{"formula": "CuBiOTe(100)", "sg": "#129", "case": "4.0 Å thick layer", "xc": "DFT-LDA", "D(E) averaged from about 0.2 eV below to about 0.2 eV above EF [states/eV per atom]": 0.130}
{"formula": "nickel indium antimonide Ni2InSb", "sg": "#31", "case": "(010) surface plane, 18.3 Å thick layer", "xc": "DFT (PBEsol)", "D(E) averaged from about 0.2 eV below to about 0.2 eV above EF [states/eV per atom]": 0.530}
{"formula": "hafnium tantalum niobium oxide HfTa2NbO8", "sg": "#44", "case": "(010) surface plane, 7.0 Å thick layer", "xc": "DFT (PBE)", "D(E) averaged from about 0.2 eV below to about 0.2 eV above EF [states/eV per atom]": 0.336}
{"formula": "lanthanum nickel silicide LaNi2Si", "sg": "#166", "case": "(11-20) surface plane, 4.0 Å thick layer", "xc": "DFT (PBE)", "D(E) averaged from about 0.2 eV below to about 0.2 eV above EF [states/eV per atom]": 0.958}
{"formula": "tantalum indium selenide TaInSe2", "sg": "#187", "case": "(11-20) surface plane, 5.1 Å thick layer", "xc": "DFT (PBE)", "D(E) averaged from about 0.2 eV below to about 0.2 eV above EF [states/eV per atom]": 0.508}
{"formula": "PtPdSi2", "sg": "Pmc21", "case": "(010) surface, 18.2 Å film", "xc": "rev-vdW-DF2", "D(E) averaged from about 0.2 eV below to about 0.2 eV above EF [states/eV per atom]": 0.417}
{"formula": "NiSi2", "sg": "Fm-3m", "case": "(111) surface, 9.3 Å film", "xc": "DFT (PBEsol)", "D(E) averaged from about 0.2 eV below to about 0.2 eV above EF [states/eV per atom]": 0.335}
{"formula": "CaSn", "sg": "Cmcm", "case": "(010) surface, 22.6 Å film", "xc": "DFT (PBEsol)", "D(E) averaged from about 0.2 eV below to about 0.2 eV above EF [states/eV per atom]": 0.465}
{"formula": "2H-LaBr2", "sg": "P63/mmc", "case": "sheet, 2 layers", "xc": "DFT-LDA", "D(E) averaged from about 0.2 eV below to about 0.2 eV above EF [states/eV per atom]": 1.473}
{"formula": "MnP-type NiSi(001)", "sg": "#62", "case": "11.3 Å thick layer", "xc": "DFT (r2SCAN)", "D(E) averaged from about 0.2 eV below to about 0.2 eV above EF [states/eV per atom]": 0.359}
{"formula": "thallium tungsten chloride Tl2WCl6", "sg": "#225", "case": "(111) surface plane, 17.4 Å thick layer", "xc": "DFT (PBEsol)", "D(E) averaged from about 0.2 eV below to about 0.2 eV above EF [states/eV per atom]": 1.225}
{"formula": "intermetallic AuTl2(101)", "sg": "#140", "case": "4.4 Å thick layer", "xc": "DFT (PBEsol)", "D(E) averaged from about 0.2 eV below to about 0.2 eV above EF [states/eV per atom]": 0.476}
{"formula": "strontium copper oxide Sr2CuO4", "sg": "#139", "xc": "DFT-LDA", "remark": "doubtful", "D(E) averaged from about 0.2 eV below to about 0.2 eV above EF [states/eV per atom]": 0.330}
{"formula": "Ge7C", "sg": "#8", "xc": "DFT (r2SCAN)", "D(E) averaged from about 0.2 eV below to about 0.2 eV above EF [states/eV per atom]": 0.059}
{"formula": "B11 ZrAg", "sg": "#129", "xc": "DFT (PBEsol)", "D(E) averaged from about 0.2 eV below to about 0.2 eV above EF [states/eV per atom]": 0.560, "average electron speed at the Fermi level [10⁵ m/s]": 4.784}
{"formula": "Ni2GeSi(100)", "sg": "#4", "case": "9.3 Å thick layer", "xc": "revPBE", "D(E) averaged from about 0.2 eV below to about 0.2 eV above EF [states/eV per atom]": 0.409}